Within B3LYP-D4/C-PCM, the transition state for hydrolysis of the Mo-O bond of the MoO2(OH)-OMoO2OH cluster model of MoO3 in water (no further explicit waters, etchant at 1 mol/L, hydrolysis; at this point: Mo-O breaks) is found to have a distance between the central Mo and the leaving O of 3.070 Å and an imaginary frequency magnitude of 69 cm⁻¹.